Simulation summary

We ran r²SCAN on YbNi4Au intermetallic (space group F-43m) and found that its atomic volume is 13.6 Å³/atom.
When FeCoIrAl intermetallic (space group F-43m) is calculated with r²SCAN, the net magnetic moment μ is 1.25 μB per atom.
We ran r²SCAN on Mn2NiIr (space group P4/mmm) and found that its atomic volume is 12.8 Å³/atom.
When NaCo5O8 (sodium cobalt oxide) (space group R-3m) is calculated with PBE, the highest magnetic moment on any atom is 2.32 μ_B, the saturation magnetisation μ_0M_s is 0.00 T, the magnitude of the spin polarization at the Fermi level is 0.0 % and the magnetic energy difference ΔE = E_other − E_FM (lowest-energy other order) is -17 meV per magnetic atom.
We ran PBEsol on LaLu2Pt2 (space group P3m1) and found that its net magnetic moment μ is 0.00 μB per atom.
We ran PBE on W2MnB6 (tungsten manganese boride) (space group Cmcm) and found that its bulk modulus B is 284 GPa.
We ran r²SCAN on KNaMo6Se6 (potassium sodium molybdenum selenide) (space group P-6) and found that its ρ_calc is 5.87 g/cc, its energy relative to the most stable decomposition products is 5 meV per atom, its atomisation energy per atom is 4.43 eV/atom and its DOS at the Fermi level is 0.01 per eV per atom.
When Na2Mn3Cl8 (sodium manganese chloride) (space group R-3m) is calculated with PBE, the highest magnetic moment on any atom is 4.37 μ_B, the saturation magnetisation μ_0M_s is 0.00 T and the magnetic energy difference ΔE = E_other − E_FM (lowest-energy other order) is -10 meV per magnetic atom.
We ran r2SCAN+rVV10 on PbMg2Se3 (lead magnesium selenide) (space group P-3m1) and found that its atomic volume is 23.1 Å³/atom.
We ran r2SCAN+rVV10 on GePtS (space group Pca21) and found that its formation energy is -0.69 eV/atom.
We ran r2SCAN+rVV10 on ZrMnBe intermetallic (space group Imma) and found that its atomic volume is 15.0 Å³/atom.
We ran a study of an altermagnet's splitting in HSE06 (with r2SCAN's k-mesh correction) on Cu2PdO3 (copper palladium oxide) (space group Ama2) and found that its average altermagnetic splitting ⟨ΔE⟩ from HSE06 is 0.032 eV.
We ran PBE on alpha-anhydrous beryllium sulfate and found that its formation energy is -1.81 eV/atom. When it is measured, the formation enthalpy is -286 kcal/mol (298 K).
When ferric fluoride (FeF3) (space group Im-3) (element: Fe) is calculated with r2SCAN, calibrated, the δ_IS(⁵⁷Fe) is 0.59 mm/s.
When Mg(SO3F)2·2H2O (space group P-1) is calculated with r²SCAN, the ε_elec from r2SCAN is 2.16.
We ran r2SCAN linear response on γ′-Fe4N (space group Pm-3m) (transition: Curie) and found that its Curie-Weiss temperature from linear response is 2110 K, its spin-wave bandwidth (linear response) is 553 meV and its spin-wave stiffness D from linear response is 411 meV Å².
When BP2W3 (space group Cmcm) is calculated with PBE, the net magnetic moment μ is 0.00 μB per atom.
When TlReOCl4 (space group C2/m) is calculated with r2SCAN+rVV10, the formation energy is -1.21 eV/atom.
We ran r²SCAN on EuSnF6 (europium tin fluoride) (space group Fm-3m) (remark: the magnetic order is undecided) and found that its highest magnetic moment on any atom is 6.67 μ_B, its saturation magnetisation μ_0M_s is 0.49 T, its magnitude of the spin polarization at the Fermi level is 85 % and its magnetic energy difference ΔE = E_other − E_FM (lowest-energy other order) is 4 meV per magnetic atom.
When tungsten(IV) sulfide (WS2) (space group R3m) is calculated with PBE, the net magnetic moment μ is 0.00 μB per atom.
When Ca2AlNbO6 (space group I4/m) is calculated with r2SCANh, the calculated smallest valence-to-conduction band separation at the same k-point is 4.76 eV, the ρ_calc is 4.46 g/cc and the energy relative to the most stable decomposition products is 14 meV per atom.
We ran PBEsol on tetragonal barium tungsten oxide and found that its PBEsol orientation-averaged coefficient of linear thermal expansion α at room temperature in the full quasiharmonic approximation is 13.2 10⁻⁶/K and its absolute ratio of negative- to positive-Grüneisen mode contributions to thermal expansion at room temperature (PBEsol) is 2 %. Experimentally, BaWO4 (I41/a) has a linear thermal expansion coefficient of 23 10⁻⁶/K (tetragonal, along c).
We ran r²SCAN on GdFe3NiB4 (space group Pmn21) and found that its ρ_calc is 7.82 g/cc, its energy relative to the most stable decomposition products is 127 meV per atom, its atomisation energy per atom is 5.56 eV/atom and its DOS at the Fermi level is 0.29 per eV per atom.
When Ac2CuIn intermetallic (space group P4/mmm) is calculated with r²SCAN, the net magnetic moment μ is 0.00 μB per atom.
When NaCaVF5 (sodium calcium vanadium fluoride) (space group C2/m) is calculated with r²SCAN, the highest magnetic moment on any atom is 2.20 μ_B, the saturation magnetisation μ_0M_s is 0.00 T and the magnetic energy difference ΔE = E_other − E_FM (lowest-energy other order) is -72 meV per magnetic atom.
When MoRe5B2 (space group Cm) (no spin) is calculated with r²SCAN, the bulk modulus B is 375 GPa.
When BaGe2Te2 (space group P-3m1) is calculated with r2SCAN+rVV10, the net magnetic moment μ is 0.00 μB per atom.
When La3RhAu4Zn intermetallic (space group Amm2) (nonmagnetic calculation) is calculated with r²SCAN, the ρ_calc is 10.63 g/cc, the atomisation energy per atom is 4.41 eV/atom and the DOS at the Fermi level is 0.62 per eV per atom.
When Li7Mn2AgBi4 intermetallic (space group Cm) is calculated with r2SCAN+rVV10, the highest magnetic moment on any atom is 4.17 μ_B, the saturation magnetisation μ_0M_s is 0.00 T and the magnetic energy difference ΔE = E_other − E_FM (lowest-energy other order) is -112.3 meV per magnetic atom.
When Rb2Ti3F14 (space group P321) is calculated with r2SCAN+U, the calculated E_g is 5.46 eV.
When LiTl3F6 (lithium thallium fluoride) (space group Fm-3m) is calculated with HSE06, the net magnetic moment μ is 0.00 μB per atom.
When SeBrCl3 (space group I-43m) is calculated with r2SCAN+D4, the atomic volume is 29.8 Å³/atom.